ωB97X-D3(BJ) run on gaseous Y(vinyl)3⁺, doublet, rearranged, cation of: trivinylyttrium finished: Hirshfeld charge on the Y atom = 0.92 e, Hirshfeld spin population on the Y atom = 0.28